First-principles data

[HSE06 hybrid DFT] intermetallic TaMoCo5Al (Amm2, orthorhombic), neutral Co-on-Mo antisite (Co(Mo)), 32-atom cell, from the pure elements (remark: doubtful: it includes the strain energy of another functional's geometry): ΔE_f = -9.47 eV
[HSE06 hybrid DFT] LaPt2Ge (Pnma) (remark: doubtful: it includes the strain energy of another functional's geometry): heat of formation = -1.15 eV/atom
[DFT (PBEsol)] perovskite GeO3Zn (Pnma, orthorhombic), (100)-oriented surface, 7.6 Å film: EA = 5.27 eV
[r2SCAN meta-GGA] zircon-type O4VY, K dopant on an Y site (K(Y)), 1 in 6: lattice parameter a = 7.206 Å, cell parameter along the c axis = 6.360 Å, average distance from the impurity site to the 8 nearest atoms = 2.543 Å, ΔV/V (per-atom volumes) = 3.150 %
[HISS] FePd4Co3Pt (Cm) (remark: doubtful: it includes the strain energy of another functional's geometry): excess enthalpy over a mechanical mixture of C2/m FePd4Pt4 and C2/m FePd4Co4 = -108.0 meV atom⁻¹
[N12] Mo2NbS5Se (Cm, monoclinic) (remark: doubtful: it includes the strain energy of another functional's geometry): heat of formation = -0.90 eV/atom
[HSE06 hybrid DFT] platinum nickel silicide PtNi3Si2 (P4mm, tetragonal), Ge dopant on a Si site (Ge(Si)) (next to 5 Ni and 4 Pt), 1 in 8: DOS within ~0.4 eV of E_F = 0.148 states/eV per atom
[r2SCAN+rVV10] Sn6SiO8 (F-43m), Bi substituting for Sn, 8.33% Bi (remark: doubtful: the cells may be in different spin or electronic states, so their differences needn't come from the stated change): M_tot per cell = 0.333 μB, largest atomic spin magnetic moment = 0.148 μB
[PBEsol+DMFT] As2Ni4P2Pd3Rh (I4mm, tetragonal): maximum dynamically screened moment of a d shell in the paramagnetic state = 0.073 μB, max. d-shell μ_inst = 1.198 μB, quasiparticle mass enhancement = 1.153
[HSE06 hybrid DFT] yttrium platinum arsenide Y2PtAs2, (11-20) thin film, about 8 Å thick (on the ordered crystal's own axes): theoretical min. direct gap = 0.414 eV
[mBEEF] magnesium vanadium oxide Mg5VO6 (C2/m, monoclinic), (010)-oriented surface, 4.5 Å film: largest atomic spin magnetic moment = 1.871 μB
[DFT (PBEsol)] francium palladium selenide Fr2PdSe2 (Immm, orthorhombic), As dopant on a Se site (As(Se)), 1 in 14: energy of substitution = 1.48 eV
[r2SCAN meta-GGA] orthorhombic BW, (100)-oriented surface, 6.3 Å film: electron work function = 4.79 eV
[PET-OMAD-S (machine-learned potential)] intermetallic Ag3ZnAl6 (P-3m1, trigonal) (remark: doubtful: the cell is unstable against strain in DFT): bulk modulus B_0 = 96 GPa
[r2SCAN meta-GGA] PtNi2Cu3Al6 (P4mm), neutral Ni-on-Cu antisite (next to 8 Al, 5 Cu and 1 Ni), 48-atom cell: DOS within ~0.4 eV of E_F = 0.249 states/eV per atom
[HSE06 hybrid DFT] In5NP4 (Cm, monoclinic), neutral missing In atom (v(In)) (site 2 of 5), 30-atom cell (remark: doubtful): M_tot per cell = 1 μB, largest atomic spin magnetic moment = 0.221 μB
[LDA+U] wolframite NiO4W, Al dopant on a W site (Al(W)), 25% Al (remark: not the ground state): M_tot per cell = 5 μB, largest atomic spin magnetic moment = 1.716 μB
[HSE06 hybrid DFT] lead niobium oxide Pb3Nb2O8 (R-3m, rhombohedral): mean atomic volume = 16.3 Å3/atom
[HSE06 hybrid DFT] intermetallic TaPt2Pd (Pmmn, orthorhombic), (100)-oriented surface, 13.6 Å film (remark: doubtful: it includes the strain energy of another functional's geometry): surface formation energy = 2.00 J/m2
[mBEEF] SrCa2N2 (P-3m1), (11-20) surface, 9.8 Å film (remark: doubtful: it includes the strain energy of another functional's geometry): surface formation energy = 1.06 J/m2
[r2SCAN+SOC] intermetallic Pt4ZnAl3 (I4/mmm, tetragonal), (100)-oriented surface, 10.0 Å film: theoretical band gap = 0.00 eV
[r2SCAN meta-GGA] galena (PbS), As dopant on a Pb site (As(Pb)), 1 in 16: energy of substitution = 2.20 eV
[optB88-vdW] La4Ge3 (I-43d), Bi substituting for Ge, 1 in 12 (remark: doubtful): DOS within ~0.4 eV of E_F = 0.645 states/eV per atom
[r2SCAN meta-GGA] CaPtSn (P31m): lattice parameter a = 7.402 Å, cell parameter along the c axis = 4.185 Å